[transition-state theory on HSE06-D3(BJ)//r²SCAN+rVV10] amorphous Al₂O₃ surface with an OH density of 7.2 nm⁻², reaction O-[C4H12NSi]* + MoCp2H2 → O-MoH(C5H5)2* + [C4H12NSi]H (MoCp2H2 = bis(cyclopentadienyl)dihydridomolybdenum) at a full inhibitor layer of bis(dimethylamino)dimethylsilane (bound by SiMe2(NMe2)2 + H* → SiC4H12N* + C2H7N; 1.8 per nm²), lateral cell area 1.11 nm², under 10 Pa of gas (remark: not checked against measurements; from a constrained structure, not a true saddle; one patch of a glass that a learned potential made; the slab has a lower form; the true top may be higher; with estimated vibrations): log10 of the forward rate constant from the adsorbed state (s⁻¹) at 250 °C = -15.7
[transition-state theory on optB88-vdW//r²SCAN+rVV10] amorphous Ta₂O₅ surface with an OH density of 4.7 nm⁻², reaction O-H* + HfCl4 → O-HfCl3* + HCl at a full inhibitor layer of (dimethylamino)trimethylsilane (bound by SiMe3(NMe2) + H* → SiC3H9* + C2H7N; 3.9 per nm²), lateral cell area 1.27 nm², under 10 Pa of gas (remark: not checked against measurements; a higher saddle may lie on the way; an unconfirmed saddle; one patch of a glass that a learned potential made; the slab has a lower form; with estimated vibrations): log10 of the forward rate constant from the adsorbed state (s⁻¹) at 250 °C = -16.8
[transition-state theory on optB88-vdW//r²SCAN+rVV10] pristine Cu(111), reaction Ru(dmbd)(CO)3 → Ru(dmbd)(CO)2* + CO* (Ru(dmbd)(CO)3 = tricarbonyl(2,3-dimethylbutadiene)ruthenium) at a full inhibitor layer of ethanol (bound by EtOH → C2H5O* + ½ H2; 4.7 per nm²), less one molecule per cell,, lateral cell area 1.48 nm², under 10 Pa of gas (remark: not checked against measurements; an unconfirmed saddle; the inhibitors move aside, over an unknown barrier; the top may be a constrained point on the way into the layer; with estimated vibrations): log10 of the forward rate constant from the adsorbed state (s⁻¹) at 250 °C = 0.7
[transition-state theory on rev-vdW-DF2//r²SCAN+rVV10] pristine W(110), reaction [C2H3O2]* + Ru(EtCp)2 → EtCp* + [C2H3O2]Ru(EtCp)* (Ru(EtCp)2 = bis(ethylcyclopentadienyl)ruthenium) at a full inhibitor layer of acetic acid (bound by AcOH → C2H3O2* + ½ H2; 7.4 per nm²), lateral cell area 1.48 nm², under 10 Pa of gas (remark: not checked against measurements; from a constrained structure, not a true saddle; with estimated vibrations): log10 of the forward rate constant from the adsorbed state (s⁻¹) at 250 °C = -78.4
[transition-state theory on optB88-vdW//r²SCAN+rVV10] amorphous SiO₂ surface with an OH density of 4.1 nm⁻², reaction O-H* + AlCl3 → O-AlCl2* + HCl at a full inhibitor layer of (dimethylamino)trimethylsilane (bound by SiMe3(NMe2) + H* → SiC3H9* + C2H7N; 2.8 per nm²), lateral cell area 1.45 nm², under 10 Pa of gas (remark: not checked against measurements; one patch of a glass that a learned potential made; the slab has a lower form; with estimated vibrations): log10 of the forward rate constant from the adsorbed state (s⁻¹) at 250 °C = 0.9
[transition-state theory on optB88-vdW//r²SCAN+rVV10] pristine Ru(0001), reaction HfCp(NMe2)3 → Hf(C5H5)(NMe2)2* + NMe2* (HfCp(NMe2)3 = (cyclopentadienyl)tris(dimethylamido)hafnium) at a full inhibitor layer of N,N-dimethylaniline (bound by PhNMe2 → C8H10N* + ½ H2; 1.9 per nm²), lateral cell area 1.57 nm², under 10 Pa of gas (remark: not checked against measurements; from a constrained structure, not a true saddle; the inhibitors move aside, over an unknown barrier; with estimated vibrations): log10 of the forward rate constant from the adsorbed state (s⁻¹) at 250 °C = -21.1
[transition-state theory on rev-vdW-DF2//r²SCAN+rVV10] (0001) surface of wurtzite CoO bearing 5.7 bridging OH groups per square nanometre, representing cobalt native oxide, reaction HfCl4 → HfCl3* + Cl* at a full inhibitor layer of aniline (bound by aniline + OH* → C6H6N* + H2O; 3.6 per nm²), less one molecule per cell,, lateral cell area 1.40 nm², under 10 Pa of gas (remark: not checked against measurements; this method nearly closes the oxide's gap; with estimated vibrations): log10 of the forward rate constant from the adsorbed state (s⁻¹) at 250 °C = 11.3
[transition-state theory on rev-vdW-DF2//r²SCAN+rVV10] bare TiN(100), reaction Ru(tmm)(CO)3 → Ru(tmm)(CO)2* + CO* (Ru(tmm)(CO)3 = tricarbonyl(trimethylenemethane)ruthenium) at a full inhibitor layer of butyltrihydroxysilane (bound by Si(nBu)(OH)3 → SiC4H11O3* + ½ H2; 5.6 per nm²), less one molecule per cell,, 1.78 nm² cell, gas at 10 Pa (remark: not checked against measurements; from a constrained structure, not a true saddle; with estimated vibrations): log10 of the forward rate constant from the adsorbed state (s⁻¹) at 250 °C = -58.9
[transition-state theory on rev-vdW-DF2//r²SCAN+rVV10] bare Mo(110), reaction [C4H7O]* + Hf(NMe2)4 → NMe2* + [C4H7O]Hf(NMe2)3* (Hf(NMe2)4 = tetrakis(dimethylamido)hafnium) at a full inhibitor layer of butanal (bound by butanal → C4H7O* + ½ H2; 5.9 per nm²), less one molecule per cell,, 1.54 nm² cell, gas at 10 Pa (remark: not checked against measurements; from a constrained structure, not a true saddle; with estimated vibrations): log10 of the forward rate constant from the adsorbed state (s⁻¹) at 250 °C = -30.8
[transition-state theory on optB88-vdW//r²SCAN+rVV10] amorphous MoO3 with 4.1 OH per nm² (a model of molybdenum's native oxide), reaction MoO2Cl2 → MoO2Cl* + Cl*, 1.46 nm² cell, gas at 10 Pa (remark: r2SCAN+rVV10 missed its lab check on sticking probabilities; a lower path may exist; from a constrained structure, not a true saddle; one patch of a glass that a learned potential made; with estimated vibrations): log10 of the forward rate constant from the adsorbed state (s⁻¹) at 250 °C = 8.2
[transition-state theory on rev-vdW-DF2//r²SCAN+rVV10] amorphous HfO₂ surface with an OH density of 6.7 nm⁻², reaction O-[C3H9Si]* + HfCl4 → O-HfCl3* + [C3H9Si]Cl at a full inhibitor layer of (dimethylamino)trimethylsilane (bound by SiMe3(NMe2) + H* → SiC3H9* + C2H7N; 2.5 per nm²), less one molecule per cell,, lateral cell area 1.19 nm², under 10 Pa of gas (remark: not checked against measurements; one patch of a glass that a learned potential made; with estimated vibrations): log10 of the forward rate constant from the adsorbed state (s⁻¹) at 250 °C = -8.2
[transition-state theory on HSE06-D3(BJ)//r²SCAN+rVV10] a-WO₃ with 4.1 OH/nm² (W native oxide model), reaction Ru(tmm)(CO)3 → Ru(tmm)(CO)2* + CO (Ru(tmm)(CO)3 = tricarbonyl(trimethylenemethane)ruthenium) at a full inhibitor layer of butylphosphonic acid (bound by BuPO3H2 + OH* → PC4H10O3* + H2O; 1.4 per nm²), less one molecule per cell,, lateral cell area 1.46 nm², under 10 Pa of gas (remark: not checked against measurements; an unconfirmed saddle; one patch of a glass that a learned potential made; with estimated vibrations): log10 of the forward rate constant from the adsorbed state (s⁻¹) at 250 °C = -2.9